Calculated properties

| crystal | space group | method | ΔE_mix vs. Fm-3m CaF2 and Fm-3m CdF2 [meV per atom] |
|---|---|---|---|
| Cd3CaF8 | No. 221 | DFT-HSE06 | 0.972 |
| CdCaF4 | No. 123 | DFT (LDA) | 3.859 |